First-principles data

[DFT (r2SCAN)] La2Ni2Ga3Sn (space group Cmmm), 119Sn Mössbauer spectrum: isomeric shift of Sn referred to CaSnO3 or SnO2 = 1.69 mm/s, quadrupolar splitting for Sn = -1.47 mm/s, V_zz(Sn) = 17.1 ×10²¹ V/m², quadrupole asymmetry parameter for tin = 0.47
[DFT (r2SCAN)] SrMg2Ga6 (space group Immm): elastic constant C11 = 97.8 GPa, elastic constant C12 = 22.7 GPa, elastic constant C13 = 27.9 GPa, elastic constant C22 = 101 GPa, elastic constant C23 = 28.3 GPa, elastic constant C33 = 144 GPa
[r2SCAN+rVV10] NbOBr2Cl (space group C2, #5): band gap pressure coefficient = -24.1 meV/GPa, calculated derivative of the band gap with respect to ln V = 0.39 eV, calculated V(∂E_g^dir/∂V) = 0.22 eV, incompressibility K = 16.1 GPa
[r2SCAN+U] Ca3Ni3PdO8 (space group R-3m): net magnetic moment μ = 0.0 μB/atom
[DFT (r2SCAN)] MnPdCu2 (space group Pmmn): Mn 3d PDOS per atom integrated over occupied states = 5.5, Mn 3d-band center vs. E_F (occupied states) = -3.23 eV, Pd 4d PDOS per atom integrated over occupied states = 9.5, Pd 4d-band center vs. E_F (occupied states) = -3.40 eV, Cu 3d PDOS per atom integrated over occupied states = 9.8, Cu 3d-band center vs. E_F (occupied states) = -2.91 eV
[DFT (r2SCAN)] Mg2Ag3Ga3 (space group Pmmm): avg. Bader vol. (Mg) = 6.0 Å³, avg. Bader vol. (Ag) = 21.8 Å³, avg. Bader vol. (Ga) = 20.5 Å³
[DFT (r2SCAN)] Fe2Ni3Pd2 (space group C2/m, #12): logarithmic volume derivative of the magnetic moment = 0.46, incompressibility K = 187 GPa
[DFT (r2SCAN)] ordered W0.5Mo0.5C (space group Pmm2, #25) (remark: metallic, and in good metals electrons carry most of the heat): bulk modulus divided by modulus of rigidity = 1.40, longitudinal speed of sound = 7.85 km/s, transverse acoustic velocity = 4.74 km/s, average speed of sound = 5.24 km/s, Debye characteristic temperature = 716 K, κ_min = 2.0 W/mK
[r2SCAN+U] Cs2Co3ScF12 (space group P-1, #2): formation enthalpy = -2.9 eV atom⁻¹
[DFT (r2SCAN)] LaCr4N4 (space group I4/m): avg. Bader vol. (La) = 16.7 Å³, avg. Bader vol. (Cr) = 10.1 Å³, avg. Bader vol. (N) = 10.9 Å³
[DFT (r2SCAN)] Pd2Ag4Au3 (space group C2/m, #12): shortest Ag–Ag bond length = 2.85 Å, d_NN(Pd–Au) = 2.85 Å
[DFT (r2SCAN)] Sr3Sn13 (space group Amm2, #38): mean net atomic charge of Sr from Bader analysis = 1.35 e, mean net atomic charge of Sn from Bader analysis = -0.31 e
[r2SCAN+rVV10 shifted to the HSE06 gap] AsS5F (space group P1, #1): calculated optical absorption onset relative to E_g = 0.62 eV, absorption threshold for vertical transitions at α = 10 μm⁻¹ = 3.07 eV, optical absorption coefficient for vertical transitions at a wavelength of 589 nm = 0.00 per μm, ideal solar cell efficiency for a 0.5 μm thick absorber with direct absorption only = 10.5 %
[DFT (r2SCAN)] CaPd2Al2 (space group I4/mmm, #139): Pd 4d PDOS per atom integrated over occupied states = 9.4, Pd 4d-band center vs. E_F (occupied states) = -3.76 eV, Al 3p PDOS per atom integrated over occupied states = 2.2, Al 3p-band center vs. E_F (occupied states) = -3.39 eV
[r2SCAN+rVV10] C18H18N4NiO6 (space group P-1): elastic constant C45 = -1.5 GPa, elastic constant C46 = -2.5 GPa, elastic constant C56 = 1.6 GPa
[DFT (r2SCAN)] alpha-yttrium sulfofluoride (space group P4/nmm, #129): bulk modulus divided by modulus of rigidity = 1.87, longitudinal speed of sound = 6.39 km/s, transverse acoustic velocity = 3.57 km/s, average speed of sound = 3.98 km/s, Debye characteristic temperature = 468 K, κ_min = 1.2 W/mK